Simulation summary

Calculations on orthorhombic YInGa2N4 (Pmmm) (under 10 GPa pressure) with GGA-PBEsol (remark: doubtful) yield a density of states within about 0.2 eV of the Fermi level of 0.107 states/eV per atom.
With r2SCAN meta-GGA, we obtain for tetragonal AlGa2As3 (I-4m2) a mean electron mass of 0.09 electron masses.
With PBEsol0, we obtain for rhombohedral ScBi2FeO6 (R3) (shear strain of +2.25% between the [11-20] and [0001] directions) (remark: not the ground state) a largest spin moment on one atom of 3.972 μB.
With LAK, we obtain for rhombohedral ordered Ge0.4Si0.6 (R-3m) a volume of 21.8 Å³ per atom.
With DFT-LDA, we obtain for trigonal ordered W0.25Mo0.75S0.75Se1.25 (P3m1) (under biaxial strain of +2.4% in the (0001) plane) (remark: doubtful: the gap is so narrow that the bands may be inverted) a hole mass (harmonic mean over directions) of 0.774 m_e.
With GGA-PBE, we obtain for orthorhombic VWN2 (Imm2) (uniaxial ε_[001] = +2.4%, ε_⊥ = 0) a density of states within about 0.2 eV of the Fermi level of 0.551 states/eV per atom, a mean Fermi velocity of 3.636 10⁵ m/s, an energy relative to the unstrained cell of 10.43 meV/atom and a uniaxial stress, positive in tension of 14.44 GPa.
With GGA-PBEsol, we obtain for Mn3Co6Ga2Si (I4/mmm) (-0.5% biaxial strain in the (001) plane) a net moment of 1.09 μB per atom.
Calculations on orthorhombic Nb4CN3 (Pmm2) with GGA-PBEsol yield a density of states within about 0.4 eV of the Fermi level of 0.351 states/eV per atom and an energy relative to the Fmm2 order of -0.764 meV/atom.
With GGA-PBEsol, we obtain for HfTiN2 (P4/mmm) (on the lattice of HfZrN2) a density of states within about 0.2 eV of the Fermi level of 0.466 states/eV per atom and a mean Fermi velocity of 6.633 10⁵ m/s.
Calculations on orthorhombic MnCoF4 (Cmmm) with CHGNet 0.3.0 (machine-learned potential) yield a volume of 12.9 Å³ per atom.
Calculations on trigonal SnSi2CGe2 (P3m1) with SevenNet-l3i5 (machine-learned potential) yield a volume of 19.6 Å³ per atom.
With DFT-LDA, we obtain for rhombohedral ScBiMn2O6 (R3) (uniaxial [0001] strain of +3.6%) a largest spin moment on one atom of 4.289 μB.